Simulation summary

compound & symmetry & functional & remark & formation energy [eV atom⁻¹] \\
\hline
TiRhCoPb & R3m & PET-OMat-S (machine-learned potential) & - & -0.17 \\
LaGeTeO$_6$ & P312 & WC & doubtful: it includes the strain energy of another functional's geometry & -1.96 \\
Rb2NbSeCl5 & I4mm & PET-MAD-S 1.6 (machine-learned potential) & - & -1.79 \\
CoPbNaH$_6$ & F$\bar{4}$3m & PBEsol & - & -0.07 \\